DFT results

r2SCAN+D3(BJ) gives At2Zn [P42/nmc, #137] a heat of formation of -0.73 eV/atom.